Simulation summary

According to r2SCAN+rVV10, InSe4Y5 (space group I4/m) has a real part of the dielectric constant at a wavelength of 633 nm of 0.65 and an optical dielectric constant (imaginary part, 633 nm) of 10.
According to DFT-r2SCAN, Pu3GeC (space group P63/mmc) has a real part of the dielectric constant at a wavelength of 633 nm of 6.6 and an optical dielectric constant (imaginary part, 633 nm) of 18.